Simulation summary

* (101) RhPb$_2$ surface (I4/mcm), d$_{slab}$ = 8.8 Å: RPBE work function Φ 3.62 eV
* CoNi (P-6m2), (11-20) surface, 4.9 Å film: r2SCAN meta-GGA work function Φ 4.43 eV
* (100) NaAlGe surface (P4/nmm), d$_{slab}$ = 8.3 Å: DFT (PBEsol) work function Φ 3.26 eV
* (010) TiPtSi surface (Pnma), d$_{slab}$ = 7.6 Å: HSEsol work function Φ 4.70 eV
* (110) NaCl-type HfC surface, d$_{slab}$ = 9.7 Å: DFT-LDA work function Φ 3.83 eV; vs experimental value: HfC (Fm-3m): work function 3.4 eV
* (10$\bar{1}$1) Ni$_3$Au$_2$ surface (R$\bar{3}$m), d$_{slab}$ = 9.4 Å: DFT (PBE) work function Φ 4.88 eV
* NaHg, (001) film, about 8 Å thick: DFT-LDA work function Φ 3.24 eV
* GeBi$_2$Te$_4$, Cd incorporated on the Bi sublattice in a sheet, in-plane biaxial strain ε = +1%, substitution fraction 1/8: DFT (PBEsol) (remark: doubtful: the k-mesh, or the interpolation on it, may be too coarse) work function Φ 5.38 eV
* (100) ZrVSi surface (P4/nmm), d$_{slab}$ = 9.2 Å: DFT (PBE) work function Φ 3.89 eV
* Sb$_2$S$_3$, I incorporated on the S sublattice (6-fold site) in a sheet, biaxial strain ε$_∥$ = -0.5%, I doping level 16.7%: DFT (PBEsol) (remark: doubtful) work function Φ 5.06 eV
* (100) Ta$_3$Ga$_2$ surface (P4/mbm), d$_{slab}$ = 3.4 Å: DFT (PBEsol) work function Φ 4.50 eV
* (11$\bar{2}$0) FeCoSi$_4$ surface (R$\bar{3}$m), d$_{slab}$ = 7.6 Å: DFT (PBEsol) (remark: doubtful) work function Φ 4.90 eV
* (11$\bar{2}$0) PtSeTe surface (P3m1), d$_{slab}$ = 7.8 Å: DFT (PBEsol) work function Φ 5.05 eV
* HFeSe2 (Pnnm), (010) surface, 8.9 Å film: DFT-LDA (remark: doubtful) work function Φ 5.13 eV
* (010) ZrNb$_3$ surface (Cmmm), d$_{slab}$ = 4.8 Å: DFT (PBEsol) work function Φ 4.49 eV
* Nb$_3$Cl$_8$ (P$\bar{3}$m1), sheet, N = 2 layers: PBE+D3(BJ) work function Φ 4.55 eV